Computed values

## Au4SrSb [F-43m]
DFT-r2SCAN results
wavelength of the reflectance dip: 560 nm
R at the reflectance dip: 46 %

## CdPdGd [P-62m]
DFT-r2SCAN results
wavelength of the reflectance dip: 420 nm
R at the reflectance dip: 41 %